{"compound": "LaLuCu2O2Se2", "space_group": "P4mm", "method": "PBEsol", "volume per atom [Å3/atom]": 16.4}